Task: estimate the r2SCAN result for Cu1 Fe1 Ni4 in Pmmm, orthorhombic.
Answer: permittivity at 633 nm (ε1) -10 and permittivity at 633 nm (ε2) 25

Q: What does r2SCAN give for Zr4Ru7As6 in Im-3m?
A: The permittivity at 633 nm (ε1) is 15 and the permittivity at 633 nm (ε2) is 18.

Q: What does r2SCAN give for Ru1 Sr2 Zn6 in P3̄m1, trigonal?
A: The permittivity at 633 nm (ε1) is -6.0 and the permittivity at 633 nm (ε2) is 20.

Task: estimate the r2SCAN result for Am1 Ba2 O6 Os1 in Fm3̄m, cubic.
Answer: permittivity at 633 nm (ε1) 2.8 and permittivity at 633 nm (ε2) 1.6

Q: What does r2SCAN give for In1 Sb3 Zr2 in P4̄m2, tetragonal?
A: The permittivity at 633 nm (ε1) is 12 and the permittivity at 633 nm (ε2) is 14.

Task: estimate the r2SCAN result for In1 Ti5 in P6̄2m, hexagonal.
Answer: permittivity at 633 nm (ε1) -1.7 and permittivity at 633 nm (ε2) 22

Q: What does r2SCAN give for Pt8 Sb1 Y2 in Amm2, orthorhombic?
A: The permittivity at 633 nm (ε1) is -5.1 and the permittivity at 633 nm (ε2) is 21.

Task: estimate the r2SCAN result for Al8 Au4 Si1 Y1 in I4/mmm, tetragonal.
Answer: permittivity at 633 nm (ε1) 0.54 and permittivity at 633 nm (ε2) 14

Task: estimate the r2SCAN+rVV10 result for Se1 Te1 Zr1 in P3m1, trigonal.
Answer: permittivity at 633 nm (ε1) -2.8 and permittivity at 633 nm (ε2) 12

Task: estimate the r2SCAN result for Ga1 Hf3 Pt12 in P4/mmm, tetragonal.
Answer: permittivity at 633 nm (ε1) 16 and permittivity at 633 nm (ε2) 41

Q: What does r2SCAN give for Mg2 Pt2 Y1 in Cmc2₁, orthorhombic?
A: The permittivity at 633 nm (ε1) is -9.8 and the permittivity at 633 nm (ε2) is 15.

Task: estimate the r2SCAN result for Ag1 Cu4 Zr1 in F4̄3m, cubic.
Answer: permittivity at 633 nm (ε1) -3.2 and permittivity at 633 nm (ε2) 24

Q: What does r2SCAN give for Hf2 Ni1 Si2 in C2/m, monoclinic?
A: The permittivity at 633 nm (ε1) is 5.9 and the permittivity at 633 nm (ε2) is 21.

Task: estimate the r2SCAN result for Nb1 Zn2 Zr3 in Cmmm, orthorhombic.
Answer: permittivity at 633 nm (ε1) 3.9 and permittivity at 633 nm (ε2) 22

Task: estimate the r2SCAN result for Co1 Pt1 Si4 in R3̄m, rhombohedral.
Answer: permittivity at 633 nm (ε1) 3.0 and permittivity at 633 nm (ε2) 8.6

Q: What does r2SCAN give for B4 Dy1 Ru4 in I4₁/acd, tetragonal?
A: The permittivity at 633 nm (ε1) is 6.1 and the permittivity at 633 nm (ε2) is 29.

Task: estimate the r2SCAN result for Nb3Cu3C in Fd-3m.
Answer: permittivity at 633 nm (ε1) 1.2 and permittivity at 633 nm (ε2) 21

Q: What does r2SCAN+rVV10 give for Au1 K1 Te1 in P6₃/mmc, hexagonal?
A: The permittivity at 633 nm (ε1) is 6.3 and the permittivity at 633 nm (ε2) is 3.6.

Task: estimate the r2SCAN result for Hf1 Ti3 Zn2 in P4mm, tetragonal.
Answer: permittivity at 633 nm (ε1) 5.2 and permittivity at 633 nm (ε2) 28

Q: What does r2SCAN give for AgMnSeF2 in P4/mmm?
A: The permittivity at 633 nm (ε1) is -0.42 and the permittivity at 633 nm (ε2) is 0.41.

Q: What does r2SCAN give for Ge1 La1 Ni2 P1 in P4/nmm, tetragonal?
A: The permittivity at 633 nm (ε1) is 2.7 and the permittivity at 633 nm (ε2) is 13.

Task: estimate the r2SCAN+rVV10 result for Ni1 Se3 Ta1 in Ama2, orthorhombic.
Answer: permittivity at 633 nm (ε1) 5.5 and permittivity at 633 nm (ε2) 11

Q: What does r2SCAN give for Ga2 Y1 Zr2 in P4/mbm, tetragonal?
A: The permittivity at 633 nm (ε1) is -1.4 and the permittivity at 633 nm (ε2) is 13.

Q: What does r2SCAN give for Pd5AgZn6 in Cmmm?
A: The permittivity at 633 nm (ε1) is -8.7 and the permittivity at 633 nm (ε2) is 8.1.